Calculated properties

[r2SCAN with HSE06's shift] amorphous Ge35Te44Se21 (remark: a learned potential made the glass): refractive index at 1550 nm = 3.846
[r2SCAN with HSE06's shift] amorphous SbTe₃ (remark: a learned potential made the glass): refractive index at 1550 nm = 5.225
[r2SCAN with HSE06's shift] amorphous As31In17Te29Se23 (remark: a learned potential made the glass): refractive index at 1550 nm = 3.578
[r2SCAN with HSE06's shift] amorphous germanium-arsenic-selenium (32 at.% Ge, 5 at.% As and 63 at.% Se) (remark: a learned potential made the glass): refractive index at 1550 nm = 2.579